Within DFT-r2SCAN, orthorhombic Ba2SrAl2Ge2 (space group No. 71) is found to have an elastic constant (C11) of 97.8 GPa, an elastic constant (C12) of 14.4 GPa, an elastic constant (C13) of 17.7 GPa, an elastic constant (C22) of 63.6 GPa, an elastic constant (C23) of 20.3 GPa and an elastic constant (C33) of 63.6 GPa.
Within r²SCAN+U, triclinic Fe2ScSnO6 (space group No. 1) is found to have an elastic constant (C44) of 66.7 GPa, an elastic constant (C55) of 81.9 GPa, an elastic constant (C66) of 82.6 GPa, an elastic constant (C14) of -0.1 GPa, an elastic constant (C15) of 4.7 GPa and an elastic constant (C16) of 1.2 GPa.
triclinic YTa3O9 (space group No. 1) was studied in DFT-r2SCAN, where its elastic constant (C45) equals 3.5 GPa, its elastic constant (C46) equals 3.4 GPa and its elastic constant (C56) equals 1.1 GPa.
Within DFT-r2SCAN, monoclinic Zr2NiSi2 (space group No. 12) is found to have an elastic constant (C44) of 111 GPa, an elastic constant (C55) of 98.5 GPa, an elastic constant (C66) of 105 GPa, an elastic constant (C15) of -13.5 GPa, an elastic constant (C25) of 11.6 GPa and an elastic constant (C35) of 9.1 GPa.
hexagonal VCrAlC (space group No. 186) was studied in DFT-r2SCAN, where its elastic constant (C11) equals 336 GPa, its elastic constant (C12) equals 55.9 GPa, its elastic constant (C13) equals 78.7 GPa, its elastic constant (C33) equals 337 GPa and its elastic constant (C44) equals 133 GPa.
hexagonal Sr2Cu3Al6 (space group No. 189) was studied in DFT-r2SCAN, where its elastic constant (C11) equals 114 GPa, its elastic constant (C12) equals 48.9 GPa, its elastic constant (C13) equals 39.4 GPa, its elastic constant (C33) equals 110 GPa and its elastic constant (C44) equals 44.6 GPa.
tetragonal CaCu2GaS4 (space group No. 121) was studied in DFT-r2SCAN, where its elastic constant (C11) equals 143 GPa, its elastic constant (C12) equals 68.6 GPa, its elastic constant (C13) equals 49.8 GPa, its elastic constant (C33) equals 55.9 GPa, its elastic constant (C44) equals 27.5 GPa and its elastic constant (C66) equals 28.1 GPa.
tetragonal BaAuF4 (space group No. 140) was studied in DFT-r2SCAN, where its elastic constant (C11) equals 67.5 GPa, its elastic constant (C12) equals 51.0 GPa, its elastic constant (C13) equals 48.6 GPa, its elastic constant (C33) equals 80.0 GPa, its elastic constant (C44) equals 16.7 GPa and its elastic constant (C66) equals 21.1 GPa.
Within DFT-r2SCAN, monoclinic Sc6CSe3S2 (space group No. 12) is found to have an elastic constant (C44) of 73.2 GPa, an elastic constant (C55) of 75.4 GPa, an elastic constant (C66) of 67.1 GPa, an elastic constant (C15) of -15.3 GPa, an elastic constant (C25) of 14.9 GPa and an elastic constant (C35) of 0.6 GPa.
monoclinic Cu2ScF8 (space group No. 12) was studied in DFT-r2SCAN, where its elastic constant (C46) equals 5.6 GPa.
Within DFT-r2SCAN, orthorhombic La4Ni3Cu (space group No. 25) is found to have an elastic constant (C44) of 17.9 GPa, an elastic constant (C55) of 10.3 GPa and an elastic constant (C66) of 10.3 GPa.
TaNbP2 (space group Imm2) was studied in DFT-r2SCAN, where its elastic constant (C11) equals 362 GPa, its elastic constant (C12) equals 157 GPa, its elastic constant (C13) equals 131 GPa, its elastic constant (C22) equals 365 GPa, its elastic constant (C23) equals 130 GPa and its elastic constant (C33) equals 296 GPa.
monoclinic Cs2S2O8 (space group No. 14) was studied in DFT-r2SCAN, where its elastic constant (C46) equals -0.1 GPa.
Within r²SCAN+rVV10, monoclinic ZnSb (space group No. 14) is found to have an elastic constant (C46) of -2.7 GPa.
Within DFT-r2SCAN, tetragonal CoRu2Ga3 (space group No. 123) is found to have an elastic constant (C11) of 297 GPa, an elastic constant (C12) of 145 GPa, an elastic constant (C13) of 151 GPa, an elastic constant (C33) of 316 GPa, an elastic constant (C44) of 115 GPa and an elastic constant (C66) of 123 GPa.
monoclinic Ca2ZrTiO6 (space group No. 14) was studied in DFT-r2SCAN, where its elastic constant (C46) equals 5.6 GPa.
monoclinic Y6PtSe3S2 (space group No. 12) was studied in DFT-r2SCAN, where its elastic constant (C11) equals 163 GPa, its elastic constant (C12) equals 29.5 GPa, its elastic constant (C13) equals 39.7 GPa, its elastic constant (C22) equals 141 GPa, its elastic constant (C23) equals 76.5 GPa and its elastic constant (C33) equals 125 GPa.
orthorhombic CaZnOSe (space group No. 36) was studied in DFT-r2SCAN, where its elastic constant (C44) equals 29.8 GPa, its elastic constant (C55) equals 26.8 GPa and its elastic constant (C66) equals 37.9 GPa.
Within DFT-r2SCAN, monoclinic Au2Sb (space group No. 12) is found to have an elastic constant (C44) of 31.2 GPa, an elastic constant (C55) of 19.3 GPa, an elastic constant (C66) of 41.3 GPa, an elastic constant (C15) of -0.3 GPa, an elastic constant (C25) of -7.3 GPa and an elastic constant (C35) of -1.1 GPa.
monoclinic Sc6SiP2Se3 (space group No. 12) was studied in DFT-r2SCAN, where its elastic constant (C44) equals 82.5 GPa, its elastic constant (C55) equals 55.3 GPa, its elastic constant (C66) equals 51.0 GPa, its elastic constant (C15) equals 15.1 GPa, its elastic constant (C25) equals -7.5 GPa and its elastic constant (C35) equals -5.8 GPa.
monoclinic Ba2Bi2S5 (space group No. 12) was studied in r²SCAN+rVV10, where its elastic constant (C44) equals 7.2 GPa, its elastic constant (C55) equals 33.3 GPa, its elastic constant (C66) equals 22.1 GPa, its elastic constant (C15) equals 15.2 GPa, its elastic constant (C25) equals -1.9 GPa and its elastic constant (C35) equals 1.4 GPa.
Within DFT-r2SCAN, triclinic U3O8(OH)2 (space group No. 2) is found to have an elastic constant (C24) of -1.1 GPa, an elastic constant (C25) of 9.9 GPa, an elastic constant (C26) of -27.7 GPa, an elastic constant (C34) of 0.7 GPa, an elastic constant (C35) of 34.5 GPa and an elastic constant (C36) of -21.9 GPa.
alpha-Ti2Se was studied in DFT-r2SCAN, where its elastic constant (C11) equals 241 GPa, its elastic constant (C12) equals 80.2 GPa, its elastic constant (C13) equals 82.2 GPa, its elastic constant (C22) equals 228 GPa, its elastic constant (C23) equals 96.9 GPa and its elastic constant (C33) equals 212 GPa.
tetragonal Ag2InGaSe4 (space group No. 82) was studied in r²SCAN+rVV10, where its elastic constant (C16) equals 0.6 GPa.
monoclinic SrZrSiO5 (space group No. 15) was studied in DFT-r2SCAN, where its elastic constant (C44) equals 35.0 GPa, its elastic constant (C55) equals 84.8 GPa, its elastic constant (C66) equals 53.5 GPa, its elastic constant (C15) equals 47.8 GPa, its elastic constant (C25) equals 6.1 GPa and its elastic constant (C35) equals -17.6 GPa.
monoclinic Y2Sc3Rh2 (space group No. 12) was studied in DFT-r2SCAN, where its elastic constant (C46) equals 3.8 GPa.
orthorhombic MnCuAs (space group No. 62) was studied in DFT-r2SCAN, where its elastic constant (C44) equals 27.1 GPa, its elastic constant (C55) equals 45.6 GPa and its elastic constant (C66) equals 23.8 GPa.
monoclinic Li5TaO5 (space group No. 15) was studied in DFT-r2SCAN, where its elastic constant (C46) equals 14.8 GPa.
Within r²SCAN+rVV10, C15H12Br2O (space group Cc) is found to have an elastic constant (C46) of 1.6 GPa.
Within DFT-r2SCAN, BaCoRuP2 (space group I-4m2) is found to have an elastic constant (C11) of 215 GPa, an elastic constant (C12) of 74.0 GPa, an elastic constant (C13) of 55.8 GPa, an elastic constant (C33) of 134 GPa, an elastic constant (C44) of 43.7 GPa and an elastic constant (C66) of 104 GPa.
orthorhombic WMoFeB2 (space group No. 44) was studied in DFT-r2SCAN, where its elastic constant (C11) equals 481 GPa, its elastic constant (C12) equals 172 GPa, its elastic constant (C13) equals 230 GPa, its elastic constant (C22) equals 553 GPa, its elastic constant (C23) equals 155 GPa and its elastic constant (C33) equals 561 GPa.
Within DFT-r2SCAN, hexagonal Zr2AsP (space group No. 194) is found to have an elastic constant (C11) of 210 GPa, an elastic constant (C12) of 87.8 GPa, an elastic constant (C13) of 95.3 GPa, an elastic constant (C33) of 244 GPa and an elastic constant (C44) of 122 GPa.